Computed values

Task: estimate the PBE result for YSc2AlN4 (space group Cmme).
Answer: formation energy from the elements -1.49 eV per atom